First-principles data

Q: What does DFT (r2SCAN) give for Al3O3(PO4) (R3m)?
A: The mean on site force constant (Al) is 366 N/m, the mean on site force constant (P) is 1104 N/m and the mean on site force constant (O) is 367 N/m.